DFT results

## tetragonal LaScIn (space group P4/nmm, no. 129), zinc-on-indium substitution (Zn_In), 1 in 8
SOGGA results
DOS within ~0.4 eV of EF: 1.209 states/eV per atom